| Crystal | Space group | System | Functional | Remark | Lowest optical phonon frequency at Γ (imaginary shown as negative) [cm-1] |
|---|---|---|---|---|---|
| CaPdSn | P21/c | - | r²SCAN | - | 43.62 |
| RhTeBr | P3m1 | - | LDA | - | 119.2 |
| tetragonal ZnAu5P | P4/mmm | - | PET-OMat-S (machine-learned potential) | - | 36.03 |
| tetragonal Hf2Ir2Co2InZn | P-4m2 | - | PET-OMat-S (machine-learned potential) | - | 77.74 |
| CoAu2In2 | P3m1 | - | r²SCAN | - | 68.63 |
| trigonal PbGe2SSe2 | P3m1 | - | PBEsol | - | -41.42 |
| tetragonal SrLa2Te2F4 | I4/mmm | - | SevenNet-0+D3(BJ) (machine-learned potential) | - | 52.78 |
| PdIr6Sn4 | P3m1 | - | PET-OMat-S (machine-learned potential) | - | 22.07 |
| CaAgAuSiTe3Se | P1 | - | PET-OMat-S (machine-learned potential) | - | 15.66 |
| Cr3Te4 | R-3 | - | r²SCAN | - | 69.57 |
| orthorhombic RhNiAgIr3 | Amm2 | - | MACE-MPA-0 (machine-learned potential) | - | -60.29 |
| monoclinic Mg4AuCu2Al | C2/m | - | HSE06 | doubtful | 51.19 |
| orthorhombic ZrCoNi | Cmcm | - | HSE06 | - | 113.9 |
| Ta2PtAl3 | R-3m | - | MACE-MPA-0 (machine-learned potential) | - | 58.43 |
| AgInSb | I4mm | - | PBEsol | - | 14.87 |
| tetragonal GdSc2ZnN | P4/mmm | - | r²SCAN | - | 87.70 |
| tetragonal PdIn2 | I4/mcm | - | PBEsol | - | 78.32 |
| tetragonal Mo2Ag2NiAl3 | P4mm | - | HSE06 | - | 95.88 |
| orthorhombic Na2H11PO8 | Pmn21 | - | r2SCAN+D3(BJ) | - | 54.86 |
| BeCdSiO4 | I-4 | - | SevenNet-0+D3(BJ) (machine-learned potential) | - | 118.1 |
| tetragonal VMoTaO6 | P42nm | - | SevenNet-l3i5 (machine-learned potential) | not the ground state; doubtful: it relaxed to a cell whose proportions differ from the given one's by over 8% | -212.7 |
| Mg3BN3 | P4/mmm | -0.75% biaxial strain in the (100) plane | r²SCAN | - | 150.1 |
| monoclinic Sn3Ge2Si7 | Cm | - | PET-OMat-S (machine-learned potential) | - | 34.20 |
| ZnTiF6 | Fm-3m | - | AM05 | - | 31.71 |